DFT results

Compound & Space group & Case & Method & Work function φ [eV] & observed \\
\hline
(112)-oriented Zn2CaGe2 surface & No. 139 & - & r2SCAN meta-GGA & 4.2 & - \\
(10-14)-oriented ZrScN2 surface & No. 166 & - & r2SCAN meta-GGA & 2.0 & - \\
(21-30)-oriented HfLa3Sb5 surface & No. 193 & - & r2SCAN meta-GGA & 3.4 & - \\
(110)-oriented Pd3MnGe2 surface & No. 62 & - & r2SCAN meta-GGA & 4.5 & - \\
(111)-oriented Zn3HoCa2 surface & No. 123 & - & r2SCAN meta-GGA & 3.1 & - \\
(131)-oriented InMgLi surface & No. 63 & - & r2SCAN meta-GGA & 3.9 & - \\
SmCuIn2 & Cmcm & (112) surface & r2SCAN meta-GGA & 3.9 & - \\
(110)-oriented FeTaAs surface & No. 62 & - & r2SCAN meta-GGA & 4.7 & - \\
(411)-oriented bcc Cr surface & - & - & r2SCAN meta-GGA & 3.7 & Cr (Im-3m): work function 4.38 eV (298 K, surface abraded in Ar, relative to Hg at 4.52 eV, contact potential difference) \\
(10-13)-oriented Ti2ZrN surface & No. 194 & - & r2SCAN meta-GGA & 4.0 & - \\
LaPd4Sb2 & P42/mnm & (210) surface & r2SCAN meta-GGA & 3.6 & - \\
(010)-oriented Tc2ULa2 surface & No. 15 & - & r2SCAN+rVV10 & 3.1 & - \\